DFT results

* IrSn4 in P3121: r2SCAN (remark: without LO-TO splitting) highest phonon wavenumber at q = 0 (without LO–TO splitting) 182 1/cm
* ordered Mg₀.₁₂₅Zn₀.₈₇₅Se in F-43m: r2SCAN highest LO frequency of the IR-active modes 320 1/cm
* C₂₀H₁₀CoN₁₂ in P-1: r2SCAN+rVV10 and HSE06 clamped-ion dielectric permittivity ε(∞) 2.89, phonon contribution to the static permittivity 0.67, refraction index 1.70, n_max − n_min 0.254, optical reflectivity at photon energies below Eg 0.067, electronic part of the polarisability (αel) 45.4 Å³ per formula unit
* CrAl₆Sr₄O₁₆ in I-4m2, holes in the valence band: r2SCAN + spin-orbit coupling thermopower at 900 K for a doping level of 1e+18 cm⁻³ 709 μV K⁻¹, thermopower at 900 K for a doping level of 1e+19 cm⁻³ 511 μV K⁻¹, thermopower at 900 K for a doping level of 1e+20 cm⁻³ 314 μV K⁻¹, thermopower at 900 K for a doping level of 1e+21 cm⁻³ 125 μV K⁻¹
* monoclinic lanthanum orthovanadate: r2SCAN wavenumber of the most intense infrared band 777 1/cm, IR intensity of the most intense mode 1269 km/mol, IR intensity summed over all modes 5420 km/mol, highest LO frequency of the IR-active modes 943 1/cm
* Ba₂SeO₅ in I4mm, holes in the valence band: r2SCAN + spin-orbit coupling (remark: The holes are so heavy that they may hop rather than move in bands, which the calculation assumes) thermopower at 600 K for a doping level of 1e+18 cm⁻³ 799 μV K⁻¹, thermopower at 600 K for a doping level of 1e+19 cm⁻³ 601 μV K⁻¹, thermopower at 600 K for a doping level of 1e+20 cm⁻³ 403 μV K⁻¹, thermopower at 600 K for a doping level of 1e+21 cm⁻³ 207 μV K⁻¹
* Ta₂O₅ (tantalum(V) oxide) in Pmmn, temp. 600 K: r2SCAN median heat-carrier speed in the most thermally conductive direction 4.7 km s⁻¹, median relaxation time of heat-carrying phonons along the highest-κ direction 0.89 ps
* NiTe in R-3m: r2SCAN+rVV10 single-axis rms displacement u_rms (Ni, 298 K) 0.100 Å, single-axis rms displacement u_rms (Te, 298 K) 0.100 Å
* Sr6Y2Al4O15 in C2: r2SCAN average on-site force constant of Sr 108 N/m, average on-site force constant of Y 278 N/m, average on-site force constant of Al 464 N/m, average on-site force constant of O 203 N/m
* Ca2FeGaO5 in Pnma, at 600 K: r2SCAN+U median mean free path of heat carriers 9.6 nm, median group velocity of heat-carrying phonons 3.6 km s⁻¹, median τph (heat carriers) 2.4 ps
* TiO₂ (titania) in Pnma, holes in the valence band: r2SCAN + spin-orbit coupling thermopower at 600 K for a doping level of 1e+18 cm⁻³ 814 μV K⁻¹, thermopower at 600 K for a doping level of 1e+19 cm⁻³ 616 μV K⁻¹, thermopower at 600 K for a doping level of 1e+20 cm⁻³ 418 μV K⁻¹, thermopower at 600 K for a doping level of 1e+21 cm⁻³ 225 μV K⁻¹
* BeP₂ (beryllium diphosphide) in P2₁/c, CB electrons: HSE06 + spin-orbit coupling thermopower at 300 K for a doping level of 1e+18 cm⁻³ -506 μV K⁻¹, thermopower at 300 K for a doping level of 1e+19 cm⁻³ -310 μV K⁻¹, thermopower at 300 K for a doping level of 1e+20 cm⁻³ -134 μV K⁻¹, thermopower at 300 K for a doping level of 1e+21 cm⁻³ -36 μV K⁻¹
* CsBePO₄ (caesium beryllium phosphate) in Pnma, CB electrons: r2SCAN + spin-orbit coupling thermopower at 900 K for a doping level of 1e+18 cm⁻³ -549 μV K⁻¹, thermopower at 900 K for a doping level of 1e+19 cm⁻³ -352 μV K⁻¹, thermopower at 900 K for a doping level of 1e+20 cm⁻³ -169 μV K⁻¹
* CuAg₂AsSe₄ in I-4, CB electrons: r2SCAN + spin-orbit coupling (remark: The undoped crystal's own electrons and holes change the coefficient by 10 μV/K or more up to 10¹⁹ per cm³ at 300 K, up to 10²⁰ at 600 K and up to 10²⁰ at 900 K, and the second set's often at heavier doping and lower temperature too. Those values hang on the gap, and on giving electrons and holes the same relaxation time. r2SCAN can close a real gap. HSE06 gives these bands a gap of 0.41 eV) thermopower at 900 K for a doping level of 1e+18 cm⁻³ -2 μV K⁻¹, thermopower at 900 K for a doping level of 1e+19 cm⁻³ -13 μV K⁻¹, thermopower at 900 K for a doping level of 1e+20 cm⁻³ -93 μV K⁻¹, thermopower at 900 K for a doping level of 1e+21 cm⁻³ -91 μV K⁻¹
* CsSCN (caesium thiocyanate) in Pnma, holes in the valence band: r2SCAN + spin-orbit coupling thermopower at 300 K for a doping level of 1e+18 cm⁻³ 778 μV K⁻¹, thermopower at 300 K for a doping level of 1e+19 cm⁻³ 579 μV K⁻¹, thermopower at 300 K for a doping level of 1e+20 cm⁻³ 381 μV K⁻¹, thermopower at 300 K for a doping level of 1e+21 cm⁻³ 181 μV K⁻¹
* Nb₂ZrC₂ in Immm: r2SCAN average on-site force constant of Zr 218 N/m, average on-site force constant of Nb 298 N/m, average on-site force constant of C 247 N/m